compound & symmetry & case & method & remark & result \\
\hline
Sc$_3$MnAl$_3$Si$_2$ & P31m & Sb$_\text{Si}$, 1 in 6 & optB88-vdW & not the ground state & density of electronic states g(E) within roughly 0.4 eV on either side of the Fermi level 0.535 states/eV per atom; spin polarization near the Fermi level -41.66 %; highest spin magnetic moment among all atomic sites 1.514 Bohr magnetons \\
Fr$_2$NaTlCl$_6$ & Fm$\bar{3}$m & Tl$_\text{Na}$[0], 40-atom cell, from the pure elements & r2SCAN+D3(BJ) & - & E$_f$ 2.17 eV \\
Ga$_3$Al$_2$N$_4$P & Cm & Hg$_\text{Al}$ (site 1 of 2), 1 in 6 & HSE06 & doubtful: it includes the strain energy of another functional's geometry & substitution energy 5.13 eV \\
CoGa$_4$Al & I4/mcm & - & HSE06 & - & density of electronic states g(E) within roughly 0.4 eV on either side of the Fermi level 0.280 states/eV per atom \\
PbSn$_3$Te$_4$ & Cmmm & Cu$_\text{Sn}$ (site 1 of 2), 1 in 12 & PBEsol & - & substitution energy 1.11 eV \\
ZnInGeAs3 & Cm & (010) surface, 4.1 Å film & SOGGA & doubtful: it includes the strain energy of another functional's geometry & E$_{surf}$ 0.51 J/m2 \\
Ti$_3$Mo$_4$RuN$_8$ & Cm & V$_\text{N}$[0] (site 6 of 8), 32-atom cell, from the pure elements & PET-OMat-S (machine-learned potential) & - & E$_f$ 0.71 eV \\
Mn$_3$Si & Pmmn & (001) face, 8.5 Å film & PBEsol & doubtful & density of electronic states g(E) within roughly 0.2 eV on either side of the Fermi level 0.979 states/eV per atom; spin polarization near the Fermi level 7.91 %; highest spin magnetic moment among all atomic sites 2.513 Bohr magnetons \\
PdHgRh$_2$O$_6$ & Cmmm & P$_\text{O}$ (2-fold site), 1 in 18 & r²SCAN & - & length of lattice vector a 7.363 Å; cell parameter along the b axis 10.45 Å; unit-cell edge length c 3.088 Å; average bond length at the dopant site (2 nearest neighbors) 2.142 Å; relative change in mean atomic volume 3.094 % \\
Li5CuO4 & C2/m & neutral Li-on-Cu antisite, 40-atom cell & HISS & doubtful & calculated largest spacing between adjacent energy levels near the Fermi level 2.790 eV \\
Fr2GeAs2 & C2/c & neutral Ge interstitial, 30-atom cell, from the pure elements & PET-MAD-S 1.6 (machine-learned potential) & - & E$_f$ 1.42 eV \\
CdSnPSb & P1 & - & TM & - & calculated HOMO-LUMO gap 0.139 eV \\
Ti$_3$RhCo$_2$Ir$_6$ & P2/m & - & HSE06 & - & density of electronic states g(E) within roughly 0.4 eV on either side of the Fermi level 0.524 states/eV per atom \\
Ga4Se3S & C2/m & sheet, 3 layers & r2SCAN+D3(BJ) & - & ⟨d$_{NN}$⟩ 2.406 Å; separation of the outermost nuclei along the surface normal 20.79 Å; average layer-to-layer distance 8.001 Å \\
NbWS$_2$Te$_2$ & - & Cl$_\text{S}$ (next to 2 Nb and 1 W) in a sheet, 1 in 12 & r²SCAN & doubtful: the cells may differ in a second way, such as a distortion that only some of them made, so their differences needn't come from the stated change & density of electronic states g(E) within roughly 0.4 eV on either side of the Fermi level 0.461 states/eV per atom \\
AuGa & Pnma & (100) face, 12.1 Å film & PBEsol+D3 & - & WF 4.53 eV \\